Simulation summary

According to DFT (r2SCAN), Ir₂MnAl in P4/mmm has a noncollinear (NCL) energy gain ΔE vs. the lowest collinear (CL) state of 6.5 meV per magnetic atom, a frozen-geometry noncollinear (NCL) energy gain of 6.6 meV per magnetic atom, an energy lowering from the most stable planar or collinear to a non-coplanar spin structure of 0.0 meV per magnetic atom, an E(trial's own order) − E(lowest order found, collinear or not) of 6.5 meV per magnetic atom, an angle between the nearest non-collinear spins of 72 ° and a net moment per magnetic atom from an unconstrained noncollinear calculation of 0.00 μB.

At the DFT (r2SCAN) level, Li₃Mn₂Fe₃O₈ in P1 shows a noncollinear (NCL) energy gain ΔE vs. the lowest collinear (CL) state of 5.7 meV per magnetic atom, a frozen-geometry noncollinear (NCL) energy gain of 3.9 meV per magnetic atom, an energy lowering from the most stable planar or collinear to a non-coplanar spin structure of 0.0 meV per magnetic atom, an E(trial's own order) − E(lowest order found, collinear or not) of 5.7 meV per magnetic atom, an angle between the nearest non-collinear spins of 171 ° and a net moment per magnetic atom from an unconstrained noncollinear calculation of 0.29 μB.